Computed values

Crystal; System; Functional; Remark; Equilibrium defect charge at EF − EV = 0, referenced to the 4H-SiC valence band [e]; q at EF = E_CBM (4H-SiC) [e]
interstitial C near the interface of SiO2 on the polar faces of 4H-SiC (model 3); 1.5 Å into the 4H-SiC from interface 1, the Si face, (0001), of 4H-SiC against SiO2, bonded to 2 C + 1 Si at charge +2, bonded to 1 C + 3 Si at charge -2; DFT-HSE06; "one site in one model; shallow levels aren't counted; the defect moves or rebonds away from this site; its depth differs with its charge"; 2; -2